Calculated properties

Task: estimate the harmonic transition-state theory on optB88-vdW//rev-vdW-DF2 result for cyclo[CH(SiH2)CHCHCHCH]* → C5H5* + SiH2* on the Si-terminated (011) surface of MnP-type RhSi (b < a < c) (remark: the same calculation in rev-vdW-DF2 missed its lab check on barriers).
Answer: log10 of the forward rate constant in s⁻¹ (200 °C) 6.3, log10 of the forward rate constant in s⁻¹ (300 °C) 7.7, log10 of the forward rate constant in s⁻¹ (400 °C) 8.7 and log10 of the backward rate constant in s⁻¹ (300 °C, per site at unit coverages) 10.4

Q: What does ωB97M-V/SMD//B3LYP-D4 with 12 explicit outer waters plus a DLPNO-CCSD(T) correction found without them give for [VCl5(H2O)] + Cl⁻ = [VCl6]⁻ + H2O in water (remark: the same calculation in ωB97M-V/SMD missed its lab check; the method's mean absolute error on like measurements is 2.3 log units; a large T1 diagnostic; a species often fell apart among outer waters)?
A: The log10 of the binding constant at 25 °C is -4.2.

Q: What does ωB97M-V//ωB97X-D3(BJ) give for the gas-phase dissociative electron attachment e⁻ + WCp(CO)2(NO) → W(CO)2(NO) + Cp⁻ (remark: not checked against measurements)?
A: The thermochemical threshold energy at 0 K is 4.06 eV.

Q: What does transition-state theory on r²SCAN+rVV10 give for MoO2Cl2 adsorbed on a full inhibitor layer of (dimethylamino)trimethylsilane (bound by SiMe3(NMe2) → SiC3H9* + C2H6N*; 0.8 per nm²) on clean amorphous HfO2 (1.19 nm² cell, gas at 10 Pa) (remark: not checked against measurements; one patch of a glass that a learned potential made; with estimated vibrations)?
A: The log10 of the equilibrium fractional coverage by the intact molecule, ignoring reactions (400 °C) is -1.9.

Q: What does r²SCAN-D4/SMD//B3LYP-D4 with no outer waters give for the aqueous conversion of [Co(C2H3N3)(OH)(H2O)4]²⁺ (octahedral, singlet, ligand bound by 1 ring N, protonated at ring N) to [Co(C2H3N3)(OH)(H2O)4]²⁺ (octahedral, quintet, ligand bound by 1 ring N, protonated at ring N) (ligand, in any protonation state: 1,2,4-triazole) (remark: not checked against measurements)?
A: The standard Gibbs energy change at 25 °C is 22.3 kJ/mol.

Task: estimate the DFT-r2SCAN result for an In atom (bonded to 6 O; 3.25 Å from the defect) at an O vacancy holding two H (charge +2; as one H on metal and a hydroxyl; the missing O was bonded to 3 In; nearest metals In at 1.8 Å, In at 2.2 Å, In at 2.3 Å, In at 3.7 Å and In at 3.7 Å) in amorphous indium-gallium oxide (3:1 In:Ga) (remark: such values missed their lab check, which had only other elements; a learned potential made the glass).
Answer: quadrupole coupling C_Q of ¹¹⁵In 143 MHz and field-gradient asymmetry η 0.87

Q: What does ωB97M-V/SMD//B3LYP-D4 give for the aqueous cleavage of the Si-F bond of SiH3-F by water (helped by HF) (3 further explicit waters, etchant at 1 mol/L, associative path) (remark: this method missed its lab check; no saddle was found, so a constrained structure stands in for it)?
A: The Gibbs energy of the first transition state relative to the separated reactants (Si-O forms, 25 °C) is 27.8 kJ/mol.

Q: What does rev-vdW-DF2//r²SCAN+rVV10 give for the reaction Li* + F* + 2 PMe3(g) → Li vacancy + LiF(PMe3)2(g) at a top Li atom (originally bonded to 5 F) on LiF(100) (1.18 nm² cell) (remark: not checked against measurements)?
A: The overall reaction energy per atom removed is 2.53 eV.

Q: What does ωB97X-D3(BJ) give for the gas-phase abstraction Pt(MeCp)(CH3)3 + H → Pt(MeCp)(CH2)(CH3)2 + H2?
A: The reaction entropy at 298 K and 1 bar is 20.9 J/(mol K) and the zero-point contribution to the reaction enthalpy is -10.3 kJ/mol.

Task: estimate the RPBE result for the Mo(110)/Ru2Al3(110) interface (bcc Mo, Os2Al3-type Ru2Al3) (listed from the bottom up, matched at 13:3 surface cells, strained by up to 2.3%, each crystal's close-packed rows turned from the last one's by 1°) (remark: the same calculation in r2SCAN missed its lab check; an idealized interface).
Answer: work of adhesion (between the lower Mo and the upper Ru2Al3) 3.53 J/m²

Q: What does ωB97M-V/SMD//B3LYP-D4 with 12 explicit outer waters and a learned potential's vibrations give for the aqueous conversion of [MoO2(C6H5O2)2] (octahedral, singlet, ligand bound by 2 phenolic O and 2 phenolic OH, protonated at coordinated phenolic O ×2) to [MoO2(C6H5O2)(C6H6O2)(OH)] (octahedral, singlet, ligand bound by 1 phenolic O and 2 phenolic OH, protonated at coordinated phenolic O ×2 and phenolic O) (balanced by liquid water; ligand, in any protonation state: catecholate) (remark: not checked against measurements; unsure by about 10 kJ/mol)?
A: The standard Gibbs energy change at 25 °C is 23.0 kJ/mol.

Task: estimate the PBEsol ΔSCF on r²SCAN+rVV10 geometries result for an N atom (in C6H16NSi; bonded to 2 C and Si, and to Si of the surface) of reacted SiH3(NiPr2) (split into C6H16NSi (on Co and Si) and H (on Co and Si)) on adsorbate-free CoSi2(111) cut to expose an intact Si-Co-Si sandwich layer (coverage 0.91 per nm²) (remark: not checked against measurements; other products may be lower).
Answer: core-level N 1s binding-energy shift (relative to N bonded to 2 C and Si in gaseous SiH3(NiPr2), after adding the adsorbate-free surface's work function) -0.04 eV

Q: What does HSE06-D3(BJ)//r²SCAN+rVV10 give for the reaction Co(NH3)* + NH3(g) → Co(NH3)2* at a top Co atom (originally bonded to 5 Cl) on (10-14) CoCl2 (1.49 nm² cell) (remark: not checked against measurements)?
A: The reaction energy of the ligand's uptake is -0.73 eV.

Q: What does DFT-r2SCAN give for wurtzite GaN with Sc on 50% of the cation sites ((0001) film at -1% biaxial strain, one quasi-random Ga24Sc24N48 cell, lowest unconstrained path found for polarization reversal in 48 formula units) (remark: not checked against measurements)?
A: The switching barrier is 72.2 meV per formula unit.

Task: estimate the r²SCAN+rVV10 result for a 3R-like WSi2N4 homobilayer with the stacking sequence AbBcBbA BcCaCcB (sites lettered from the bottom, anions in capitals, doped by two symmetric gates, carriers at 300 K, atoms held fixed) (remark: not checked against measurements).
Answer: share of the carriers on layer 1 from the bottom with 3×10¹³ holes per cm² 0.59, share of the carriers on layer 2 from the bottom with 3×10¹³ holes per cm² 0.41, share of the carriers on layer 1 from the bottom with 1×10¹³ holes per cm² 0.72, share of the carriers on layer 2 from the bottom with 1×10¹³ holes per cm² 0.28, share of the carriers on layer 1 from the bottom with 0.3×10¹³ holes per cm² 0.86 and share of the carriers on layer 2 from the bottom with 0.3×10¹³ holes per cm² 0.14

Q: What does HSE06 on r²SCAN geometries give for a Ga atom (neighbours O at 1.88, 1.92, 2.00, 2.01 and 2.02 Å; nearest metal Ga at 2.85 Å; 4.24 Å from the defect) at an O vacancy (charge +1; the missing O was bonded to 3 Ga; nearest metals Ga at 1.6 Å, Ga at 2.7 Å, Ga at 2.8 Å, Ga at 3.1 Å and Ga at 3.4 Å) in amorphous gallium-zinc oxide (5:1 Ga:Zn) (remark: a learned potential made the glass; this form is never the stable one in HSE06)?
A: The net s spin on the atom (in its PAW sphere) is 0.004 electrons, the net p spin on the atom (in its PAW sphere) is 0.003 electrons and the net d spin on the atom (in its PAW sphere) is 0.001 electrons.

Task: estimate the DFT-r2SCAN result for an O atom (bonded to 1 Ga and 3 Zn; 2.62 Å from the defect) at an O vacancy holding one H (charge -1; as H on metal; the missing O was bonded to 4 Zn; nearest metals Zn at 1.4 Å, Zn at 1.6 Å, Zn at 1.8 Å, Zn at 2.2 Å and Zn at 3.6 Å) in amorphous gallium-zinc oxide (1:5 Ga:Zn) (remark: such values missed their lab check; a learned potential made the glass; metals trap two of the electrons, and in HSE06 such forms are almost never as stable as charge +1).
Answer: quadrupole coupling C_Q of ¹⁷O -3.12 MHz and field-gradient asymmetry η 0.32

Task: estimate the RPBE//r²SCAN+rVV10 result for TiN(100) at zero adsorbate coverage (0.71 nm² cell).
Answer: work function 2.63 eV

Task: estimate the optB88-vdW//rev-vdW-DF2 result for the elementary step Si2H6_ad → 2 SiH3_ad on Mo(110) with an O precoverage of 10.7 × 10¹⁴ atoms/cm² (1.12 nm² cell) (remark: the same calculation in rev-vdW-DF2 missed its lab check on clean surfaces' barriers; the layer rearranges into a higher form than its reference, and a lower one may exist; an adsorbate has partly split; an adsorbed state may be short-lived; it may split as it lands; the layer has a lower arrangement that the search missed).
Answer: activation barrier from the adsorbed reactant 0.57 eV

Q: What does B2GP-PLYP-D3(BJ)//ωB97X-D3(BJ) give for the ionizing collision of an electron with a free YCl2Br molecule producing YCl2 + Br⁺ + 2e (remark: not checked against measurements)?
A: The thermochemical threshold energy at 0 K is 16.28 eV.

Task: estimate the DFT-PBEsol result for tetragonal moly disilicide in I4/mmm (C11b structure, in biaxial tension in (110), equal strains in the plane, free along its normal) (remark: not checked against measurements; in r2SCAN an instability sets in before the peak).
Answer: ideal biaxial strength (first peak of the true stress) 34.5 GPa and engineering biaxial strain at the peak stress 14 %

Q: What does ωB97M-V//PBE0-D3(BJ) give for the gas-phase reaction SiH3OH → SiH2O + H2 (remark: this method missed its lab check on main-group barriers)?
A: The activation enthalpy at 298 K (one step) is 273.0 kJ/mol.

Q: What does DFT-PBEsol give for MnP-type palladium monogermanide in Pnma (r2SCAN structure, axes b < a < c)?
A: The product ρλ of resistivity and mean free path (constant mean free path, along a) is 13.5 ×10⁻¹⁶ Ω m², the product ρλ of resistivity and mean free path (constant mean free path, along b) is 14.2 ×10⁻¹⁶ Ω m², the product ρλ of resistivity and mean free path (constant mean free path, along c) is 19.5 ×10⁻¹⁶ Ω m² and the product ρλ of resistivity and mean free path (constant mean free path, from the conductivity's mean over directions) is 15.3 ×10⁻¹⁶ Ω m².

Q: What does DFT-r2SCAN give for Sc on Ti's site in anatase TiO2 in I41/amd (charge -1) (remark: such values missed their lab check, which had only other elements)?
A: The initial-state Ti 2p binding-energy shift from the perfect crystal (mean over 4 atoms 3.1 Å from the defect's centre) is -0.18 eV and the initial-state Ti 2p binding-energy shift from the perfect crystal (mean over 4 atoms 3.8 Å from the defect's centre) is -0.16 eV.